Calculated properties

formula & case & theory & remark & infrared intensity (per cell, field normal to the surface) [km/mol] \\
\hline
amorphous SiO$_2$ surface model (OH coverage = 4.1 nm⁻²) & band of the antisymmetric C-H stretch of CH2 bonded to C and N (the lower in wavenumber of 2 such; one mode per cell) at the reacting site before the step O-H* + (O)2Hf(NEtMe)2* → (O)3Hf(NEtMe)* + HNEtMe (earlier: Hf(NEtMe)4 binds at O-H and loses NEtMe as HNEtMe, then the grafted group loses NEtMe as HNEtMe to another O-H), cell area 1.5 nm² & DFT-PBEsol & not checked against measurements; one small patch, and a learned potential made the glass & 2.2 \\